[HSE06] amorphous zinc-tin-oxygen (20 at.% Zn, 20 at.% Sn and 60 at.% O), electrons trapped by the film itself, averaged over sites (remark: this method failed its lab check; a learned potential made the glass; only 1 of 6 sites gave a value): (0/2-) transition level above the valence band = 3.18 eV, (0/2-) transition level below the conduction band = -0.51 eV
[HSE06] amorphous zirconium-aluminum-oxygen (18.2 at.% Zr, 18.2 at.% Al and 63.6 at.% O), fluorine-on-oxygen substitution (F(O)), averaged over sites (remark: this method failed its lab check; a learned potential made the glass; the carrier often lies away from the defect): (1+/0) donor level above the valence band = 4.42 eV, (1+/0) donor level below the conduction band = 0.85 eV, (0/1-) acceptor level above the valence band = 4.81 eV, (0/1-) acceptor level below the conduction band = 0.46 eV, (1+/1-) transition level above the valence band = 4.62 eV, (1+/1-) transition level below the conduction band = 0.65 eV
[r²SCAN] amorphous tungsten-oxygen (25 at.% W and 75 at.% O), cobalt-on-tungsten substitution (Co(W)), averaged over sites (remark: the same calculation in HSE06 failed its lab check; a learned potential made the glass): (0/1-) acceptor level above the valence band = 1.25 eV, (1-/2-) double acceptor level above the valence band = 1.01 eV, (2-/3-) triple acceptor level above the valence band = 1.57 eV, (3-/4-) transition level above the valence band = 2.34 eV, (0/2-) transition level above the valence band = 1.13 eV, (1-/3-) transition level above the valence band = 1.29 eV
[r²SCAN] amorphous AlN, Sc on Al's site, mean over sites (remark: the same calculation in HSE06 failed its lab check in oxides; a learned potential made the glass): (1+/0) donor level above the valence band = -0.01 eV, (0/1-) acceptor level above the valence band = 2.80 eV
[r²SCAN] amorphous Si3N4, interstitial H, mean over sites (remark: the same calculation in HSE06 failed its lab check in oxides; a learned potential made the glass): (1+/0) donor level above the valence band = 1.99 eV, (0/1-) acceptor level above the valence band = 1.40 eV, (1+/1-) transition level above the valence band = 1.69 eV
[HSE06] amorphous ZrO2, As on O's site, mean over sites (remark: this method failed its lab check; a learned potential made the glass): (1+/0) donor level above the valence band = 3.79 eV, (1+/0) donor level below the conduction band = 1.42 eV, (0/1-) acceptor level above the valence band = 3.26 eV, (0/1-) acceptor level below the conduction band = 1.95 eV, (1+/1-) transition level above the valence band = 3.52 eV, (1+/1-) transition level below the conduction band = 1.68 eV
[r²SCAN] amorphous silicon-oxygen (33.3 at.% Si and 66.7 at.% O), interstitial fluorine atom (F(i)), averaged over sites (remark: the same calculation in HSE06 failed its lab check; a learned potential made the glass): (0/1-) acceptor level above the valence band = 1.77 eV
[HSE06] amorphous indium-gallium-zinc-oxygen (14.3 at.% In, 14.3 at.% Ga, 14.3 at.% Zn and 57.1 at.% O), palladium-on-indium substitution (Pd(In)), averaged over sites (remark: this method failed its lab check; a learned potential made the glass; often metastable): (1-/2-) double acceptor level above the valence band = 3.59 eV, (1-/2-) double acceptor level below the conduction band = -0.90 eV, (2-/3-) triple acceptor level above the valence band = 3.84 eV, (2-/3-) triple acceptor level below the conduction band = -1.14 eV, (1-/3-) transition level above the valence band = 3.71 eV, (1-/3-) transition level below the conduction band = -1.02 eV